We ran r²SCAN+rVV10 on PbCdSiS4 (space group Ama2) and found that its shear modulus is 22 GPa and its Young's modulus is 56 GPa.
We ran DFT-r2SCAN on F$_2$O$_2$SnZn (space group Pmma, No. 51) and found that its shear modulus is 62 GPa and its Young's modulus is 165 GPa.
When cubic K$_2$O$_3$Sn$_2$ is calculated with DFT-r2SCAN, the shear modulus is 19 GPa and the Young's modulus is 46 GPa.
We ran r²SCAN+U on MgMo$_3$O$_8$Sr (space group P6$_3$mc, No. 186) and found that its shear modulus is 51 GPa and its Young's modulus is 130 GPa.
When PdPtSe$_2$ (space group Pmmm, No. 47) is calculated with r²SCAN+rVV10, the shear modulus is 18 GPa and the Young's modulus is 51 GPa.
We ran r²SCAN+U on Li4WO5 (space group I4) and found that its shear modulus is 63 GPa and its Young's modulus is 148 GPa.
When trirutile O$_6$Ta$_2$V is calculated with r²SCAN+U+rVV10, the shear modulus is 91 GPa and the Young's modulus is 240 GPa.
We ran DFT-r2SCAN on LiNi$_3$Zn$_2$ (space group P-3m1, No. 164) and found that its shear modulus is 66 GPa and its Young's modulus is 170 GPa.
We ran DFT-r2SCAN on Pd3S8 (space group R-3) and found that its shear modulus is 21 GPa and its Young's modulus is 58 GPa.
We ran DFT-r2SCAN on Ag$_2$Cr$_2$O$_7$ (space group P-1, No. 2) and found that its shear modulus is 14 GPa and its Young's modulus is 39 GPa.
When Li3Y4MgSn4Bi4 (space group P-4m2) is calculated with r²SCAN+rVV10, the shear modulus is 31 GPa and the Young's modulus is 78 GPa.
We ran r²SCAN+rVV10 on Sr2CuBi (space group Fm-3m) and found that its shear modulus is 22 GPa and its Young's modulus is 54 GPa.